DFT results

According to r²SCAN, Al8P4As3Sb (P3m1) (-1.5% uniaxial strain along [11-20]) has an average lateral strain of 0.349 %.

At the HSE06 level, Sc2AlN3 (I4/mmm) (+2.25% uniaxial strain along [001]) shows an average lateral strain of -0.557 %.

According to r²SCAN, ordered MgS0.5Se0.5 (P-4m2) (-1.2% uniaxial strain along [001]) has an average lateral strain of 0.492 %.

At the PBEsol level, GdVO4 (P4/nbm) (-2% uniaxial strain along [110]) shows an average lateral strain of 0.625 %.

According to r²SCAN, Al5InAs6 (P-31m) (-3% uniaxial strain along [1-100]) has an average lateral strain of 0.998 %.

At the r²SCAN level, TiNbNi2Zn2 (P-3m1) (-2% uniaxial strain along [1-100]) shows an average lateral strain of 0.572 %.

At the r²SCAN+D3(BJ) level, Mo3S3Se2Te (P3m1) (-0.8% uniaxial strain along [1-100]) shows an average lateral strain of 0.192 %.

At the r²SCAN level, V3Ni2 (I4/mmm) (-1% uniaxial strain along [001]) shows an average lateral strain of 0.292 %.